DFT results

Formula & Space group & System & Method & Remark & Result \\
\hline
CoSn$_{2}$ & I4/mcm & Mn$_{Co}$ defect, substituted fraction x = 1/8 & DFT-r2SCAN & doubtful & substitution energy E$_{sub}$ -0.41 eV \\
ordered InSb$_{2}$Te$_{0.5}$Se$_{3.5}$ & Pm & - & rev-vdW-DF2 & - & cell volume per atom 27.1 Å³ per atom \\